Computed values

Task: estimate the HSE06-D3(BJ)//r2SCAN+rVV10 with a CCSD(T) cluster correction result for the etch step (*O)SiF3 + H2(g) → *OH + SiHF3(g) (H2 breaking the last Si-O back bond; once the site has reacted with 1 HF) on geminal-silanol-terminated α-quartz SiO2(0001) (9.7 OH nm⁻²) (simulation cell of 1.44 nm²) (remark: not checked against measurements).
Answer: reactant adsorption energy (negative if bound) -0.10 eV, E(separated products) − E(separated reactants) 1.05 eV, adsorbed product complex energy with respect to the isolated reactants 0.67 eV and desorption energy E_des of the volatile product 0.38 eV

Task: estimate the r2SCAN with half a core hole result for an O atom (neighbours Ga at 1.83 Å (which has 4 O), Ga at 1.87 Å (5 O), In at 2.22 Å (5 O); 3.32 Å from the defect) at an O vacancy (charge 0; the missing O was bonded to 2 In and 1 Zn; nearest metals In at 1.8 Å, In at 1.9 Å, Zn at 2.0 Å, Ga at 3.0 Å and Zn at 3.4 Å) in a-InGaZnO4 (cooling rate 3 K/ps) (1 eV broadening applied, energy calibrant: measured ZnO peak) (remark: not checked against measurements; a learned potential made the glass).
Answer: O K-edge XANES peak height (absolute cross section, peak 1 of 3) 0.80 Mb, O K-edge XAS peak cross-section (peak 2 of 3) 1.07 Mb and O K-edge XANES peak cross-section (peak 3 of 3) 0.58 Mb